DFT results

[CCSD(T)//PBE0-D3(BJ)] the gas-phase reaction GaMe2(OtBu) → GaMe2 + OtBu (remark: not checked against measurements): enthalpy of bond dissociation at 298 K = 415.7 kJ/mol